{"compound": "CaK₂Ge₂S₄", "space_group": "C2/m", "method": "DFT (r2SCAN)", "bulk modulus [GPa]": 29}
{"compound": "Zn₂CdBe₂Te₅", "space_group": "I4̄m2", "method": "hybrid DFT (HSE06)", "bulk modulus [GPa]": 51}